According to r2SCAN shifted to the HSE06 gap, Ga4BaO7 (P63/m) has a refractive index at long wavelengths of 1.82, an electronic permittivity of 3.32, a refractive index at 589 nm of 1.85, a birefringence at long wavelengths of 0.005, a birefringence at 589 nm of 0.005 and a Abbe number of 46.

At the r2SCAN+U+rVV10 shifted to the HSE06 gap level, CsSrMnBr5 (C2/c) shows a refractive index at long wavelengths of 1.69, an electronic permittivity of 2.86, a refractive index at 589 nm of 1.72, a birefringence at long wavelengths of 0.017, a birefringence at 589 nm of 0.019 and a Abbe number of 34.

At the r2SCAN shifted to the HSE06 gap level, TlHgVO5 (C2/c) shows a refractive index at long wavelengths of 2.18, an electronic permittivity of 4.74, a refractive index at 589 nm of 2.28, a birefringence at long wavelengths of 0.217, a birefringence at 589 nm of 0.237 and an onset of direct absorption at 1 per μm of 2.92 eV.

According to r2SCAN+U shifted to the HSE06 gap, VK2H2F8 (P21/c) has a refractive index at long wavelengths of 1.45, an electronic permittivity of 2.10, a refractive index at 589 nm of 1.46, a birefringence at long wavelengths of 0.046, a birefringence at 589 nm of 0.050 and a Abbe number of 54.

According to r2SCAN+rVV10 shifted to the HSE06 gap, TbTlTe2 (R-3m) has a refractive index at long wavelengths of 2.98, an electronic permittivity of 8.89, a refractive index at 589 nm of 3.44, a birefringence at long wavelengths of 0.065, a birefringence at 589 nm of 0.062 and an onset of direct absorption at 1 per μm of 2.41 eV.

At the r2SCAN+rVV10 shifted to the HSE06 gap level, Bi2RaO4 (C2/m) shows a refractive index at long wavelengths of 2.16, an electronic permittivity of 4.66, a refractive index at 589 nm of 2.24, a birefringence at long wavelengths of 0.094, a birefringence at 589 nm of 0.119 and a Abbe number of 19.

At the r2SCAN shifted to the HSE06 gap level, Sr2Ag2NpS5 (C2/m) shows a refractive index at long wavelengths of 2.45, an electronic permittivity of 6.02, a refractive index at 589 nm of 2.74, a birefringence at long wavelengths of 0.113, a birefringence at 589 nm of 0.261 and an onset of direct absorption at 1 per μm of 2.21 eV.

According to r2SCAN shifted to the HSE06 gap, Na2GeP2 (Ibam) has a refractive index at long wavelengths of 2.59, an electronic permittivity of 6.73, a refractive index at 589 nm of 3.00, a birefringence at long wavelengths of 0.397, a birefringence at 589 nm of 0.439 and an onset of direct absorption at 1 per μm of 2.15 eV.

According to r2SCAN shifted to the HSE06 gap, Er2O2S (P-3m1) has a refractive index at long wavelengths of 2.15, an electronic permittivity of 4.64, a refractive index at 589 nm of 2.21, a birefringence at long wavelengths of 0.002, a birefringence at 589 nm of 0.001 and a Abbe number of 31.

According to r2SCAN shifted to the HSE06 gap, Na3TeO3F3 (R3) has a refractive index at long wavelengths of 1.56, an electronic permittivity of 2.43, a refractive index at 589 nm of 1.58, a birefringence at long wavelengths of 0.025, a birefringence at 589 nm of 0.026 and a Abbe number of 41.

At the r2SCAN+rVV10 shifted to the HSE06 gap level, PdTlCl6 (C2/m) shows a refractive index at long wavelengths of 2.62, an electronic permittivity of 6.87, a refractive index at 589 nm of 3.57, a birefringence at long wavelengths of 0.585, a birefringence at 589 nm of 2.239 and an onset of direct absorption at 1 per μm of 1.21 eV.

At the r2SCAN+rVV10 shifted to the HSE06 gap level, C14H14BrNO2 (Cc) shows a refractive index at long wavelengths of 1.70, an electronic permittivity of 2.90, a refractive index at 589 nm of 1.73, a birefringence at long wavelengths of 0.222, a birefringence at 589 nm of 0.241 and a Abbe number of 35.

According to r2SCAN+U shifted to the HSE06 gap, Fe10OF19 (Amm2) has a refractive index at long wavelengths of 1.61, an electronic permittivity of 2.58, a refractive index at 589 nm of 1.65, a birefringence at long wavelengths of 0.082, a birefringence at 589 nm of 0.114 and an onset of direct absorption at 1 per μm of 3.30 eV.

At the r2SCAN shifted to the HSE06 gap level, NiCaIO6 (P312) shows a refractive index at long wavelengths of 2.03, an electronic permittivity of 4.12, a refractive index at 589 nm of 2.18, a birefringence at long wavelengths of 0.283, a birefringence at 589 nm of 0.430 and an onset of direct absorption at 1 per μm of 2.31 eV.

At the r2SCAN+rVV10 shifted to the HSE06 gap level, ordered Cs0.25Na0.5Li0.25Cl (Cmcm) shows a refractive index at long wavelengths of 1.61, an electronic permittivity of 2.59, a refractive index at 589 nm of 1.63, a birefringence at long wavelengths of 0.008, a birefringence at 589 nm of 0.009 and a Abbe number of 50.

According to r2SCAN+rVV10 shifted to the HSE06 gap, HgK3Cs3Cl8 (R-3m) has a refractive index at long wavelengths of 1.60, an electronic permittivity of 2.57, a refractive index at 589 nm of 1.63, a birefringence at long wavelengths of 0.005, a birefringence at 589 nm of 0.005 and a Abbe number of 35.

According to r2SCAN shifted to the HSE06 gap, Al6Cd4PoO12 (I-43m) has a refractive index at long wavelengths of 1.85, an electronic permittivity of 3.42, a refractive index at 589 nm of 1.91, a Abbe number of 16, an onset of direct absorption at 1 per μm of 3.35 eV and a calculated onset above band gap of 0.03 eV.

At the r2SCAN shifted to the HSE06 gap level, Bi6Ca4O13 (Amm2) shows a refractive index at long wavelengths of 2.22, an electronic permittivity of 4.92, a refractive index at 589 nm of 2.33, a birefringence at long wavelengths of 0.124, a birefringence at 589 nm of 0.163 and a Abbe number of 14.

According to r2SCAN+rVV10 shifted to the HSE06 gap, ScTlP2Se7 (C2) has a refractive index at long wavelengths of 2.59, an electronic permittivity of 6.73, a refractive index at 589 nm of 2.90, a birefringence at long wavelengths of 0.110, a birefringence at 589 nm of 0.229 and an onset of direct absorption at 1 per μm of 2.29 eV.

At the r2SCAN shifted to the HSE06 gap level, Cd2P2O7·2H2O (P-1) shows a refractive index at long wavelengths of 1.65, an electronic permittivity of 2.71, a refractive index at 589 nm of 1.66, a birefringence at long wavelengths of 0.013, a birefringence at 589 nm of 0.013 and a Abbe number of 67.

According to r2SCAN+rVV10 shifted to the HSE06 gap, C20H20I2N8 (P-1) has a refractive index at long wavelengths of 1.87, an electronic permittivity of 3.49, a refractive index at 589 nm of 1.94, a birefringence at long wavelengths of 0.567, a birefringence at 589 nm of 0.657 and a Abbe number of 15.

According to r2SCAN+U shifted to the HSE06 gap, CrMn3MgO8 (Cm) has a refractive index at long wavelengths of 2.20, an electronic permittivity of 4.86, a refractive index at 589 nm of 2.31, a birefringence at long wavelengths of 0.093, a birefringence at 589 nm of 0.116 and an onset of direct absorption at 1 per μm of 2.65 eV.

At the r2SCAN+rVV10 shifted to the HSE06 gap level, TcHg2NaO4 (I-4m2) shows a refractive index at long wavelengths of 2.10, an electronic permittivity of 4.41, a refractive index at 589 nm of 2.28, a birefringence at long wavelengths of 0.034, a birefringence at 589 nm of 0.090 and an onset of direct absorption at 1 per μm of 2.29 eV.

At the r2SCAN+U+rVV10 shifted to the HSE06 gap level, FeMnRbCl5 (C2/c) shows a refractive index at long wavelengths of 1.73, an electronic permittivity of 2.98, a refractive index at 589 nm of 1.76, a birefringence at long wavelengths of 0.026, a birefringence at 589 nm of 0.028 and a Abbe number of 34.

At the r2SCAN+rVV10 shifted to the HSE06 gap level, SnAl2BaS6 (C2/c) shows a refractive index at long wavelengths of 2.42, an electronic permittivity of 5.85, a refractive index at 589 nm of 2.68, a birefringence at long wavelengths of 0.052, a birefringence at 589 nm of 0.196 and an onset of direct absorption at 1 per μm of 1.67 eV.

According to r2SCAN shifted to the HSE06 gap, CdPbLi2F8 (Cmmm) has a refractive index at long wavelengths of 1.54, an electronic permittivity of 2.38, a refractive index at 589 nm of 1.56, a birefringence at long wavelengths of 0.068, a birefringence at 589 nm of 0.073 and a Abbe number of 40.

At the r2SCAN+rVV10 shifted to the HSE06 gap level, HfLi2Cl6 (P-31c) shows a refractive index at long wavelengths of 1.82, an electronic permittivity of 3.30, a refractive index at 589 nm of 1.85, a birefringence at long wavelengths of 0.023, a birefringence at 589 nm of 0.025 and a Abbe number of 34.

At the r2SCAN+rVV10 shifted to the HSE06 gap level, NpI2F (R3m) shows a refractive index at long wavelengths of 2.10, an electronic permittivity of 4.43, a refractive index at 589 nm of 2.18, a birefringence at long wavelengths of 0.040, a birefringence at 589 nm of 0.035 and a Abbe number of 15.

According to r2SCAN+rVV10 shifted to the HSE06 gap, ordered Sr3Sb1.5P0.5 (P21/c) has a refractive index at long wavelengths of 2.78, an electronic permittivity of 7.70, a refractive index at 589 nm of 3.67, a birefringence at long wavelengths of 0.067, a birefringence at 589 nm of 0.324 and an onset of direct absorption at 1 per μm of 1.60 eV.

At the r2SCAN+rVV10 shifted to the HSE06 gap level, YPmTl2Se4 (P2/m) shows a refractive index at long wavelengths of 2.72, an electronic permittivity of 7.41, a refractive index at 589 nm of 2.98, a birefringence at long wavelengths of 0.076, a birefringence at 589 nm of 0.099 and an onset of direct absorption at 1 per μm of 2.77 eV.

At the r2SCAN shifted to the HSE06 gap level, Rb2CN2 (C2/m) shows a refractive index at long wavelengths of 1.71, an electronic permittivity of 2.92, a refractive index at 589 nm of 1.74, a birefringence at long wavelengths of 0.386, a birefringence at 589 nm of 0.427 and a Abbe number of 30.

At the r2SCAN shifted to the HSE06 gap level, ordered Na0.5Li0.5F (R-3m) shows a refractive index at long wavelengths of 1.35, an electronic permittivity of 1.83, a refractive index at 589 nm of 1.36, a birefringence at long wavelengths of 0.001, a birefringence at 589 nm of 0.001 and a Abbe number of 120.